Computed values

- Cu Σ11(332) GB + O (interstitial, site 1): r²SCAN segregation energy normalised per defect -1.01 eV, specific grain-boundary energy 0.25 J/m^2, excess volume ΔV/A 0.326 Å, area-specific resistance 0.49 fΩ m²
- Σ27(552) grain boundary in Mo (second configuration) with C at interstitial site 2 and substitutional C at the loose site: r²SCAN segregation energy normalised per defect -0.7 eV, specific grain-boundary energy 1.79 J/m^2, excess volume ΔV/A 0.854 Å, area-specific resistance 1.076 fΩ m²
- Σ3(111) GB in Mo with O segregated to the large-volume substitutional site in a 2-fold supercell: r²SCAN (our DFT code, on a learned potential's structure, coarse mesh) segregation energy normalised per defect -2.02 eV, specific grain-boundary energy 1.21 J/m^2
- (11$\bar{2}$2) ruthenium grain boundary with carbon atoms occupying interstices 2 and 3: r²SCAN (VASP, on a learned potential's structure, cutoff ev: 450, mesh ang: 32, semicore: True) segregation energy normalised per defect -0.95 eV, specific grain-boundary energy -0.49 J/m^2